DFT results

## Sb2STe2, free-standing 2D crystal
DFT-PBE results
remark: doubtful
conduction band minimum below the vacuum level: 4.96 eV

## SnSe2 (tin(IV) selenide), free-standing 2D crystal, isotropic in-plane strain of +3%
DFT (r2SCAN) results
conduction band minimum below the vacuum level: 5.39 eV

## ZnSnBr6, free-standing 2D crystal, isotropic in-plane strain of +2%
DFT-PBEsol results
conduction band minimum below the vacuum level: 5.09 eV

## BiSbS3, free-standing 2D crystal
r²SCAN+D4 results
remark: doubtful
conduction band minimum below the vacuum level: 5.21 eV

## BiSbI6, free-standing 2D crystal
hybrid DFT (HSE06) results
conduction band minimum below the vacuum level: 3.73 eV

## SnBiSbSe4, sheet
WC results
remark: doubtful
conduction band minimum below the vacuum level: 5.07 eV

## Sb2SeTe2, sheet
DFT (LDA) results
remark: doubtful
conduction band minimum below the vacuum level: 4.75 eV

## GaTe (gallium(II) telluride), free-standing 2D crystal
LAK results
conduction band minimum below the vacuum level: 3.73 eV

## Hf2Ti2S4TeSe3, sheet
DFT (r2SCAN) results
remark: doubtful
conduction band minimum below the vacuum level: 5.41 eV

## In4TeS3, sheet
PW91 results
remark: doubtful
conduction band minimum below the vacuum level: 3.91 eV

## BP (boron phosphide), free-standing 2D crystal
DFT-PBE results
conduction band minimum below the vacuum level: 4.22 eV

## ScBiSb2Te6, free-standing 2D crystal
DFT-PBE results
remark: doubtful
conduction band minimum below the vacuum level: 3.96 eV

## GaS, sheet, +1.2% biaxial strain in its plane
WC results
conduction band minimum below the vacuum level: 3.80 eV

## Ge4P2BrCl, free-standing 2D crystal, ε_yy = +6%, other strain components zero, y in-plane and ⊥ shortest lattice vector
DFT (LDA) results
remark: doubtful
conduction band minimum below the vacuum level: 4.55 eV

## Ge4S3Se, free-standing 2D crystal, in the Sn4S3Se lattice
hybrid DFT (HSE06) results
conduction band minimum below the vacuum level: 3.73 eV

## TlGaS2, sheet, on the lattice of TlGaSe2
DFT-PBE results
remark: doubtful
conduction band minimum below the vacuum level: 4.93 eV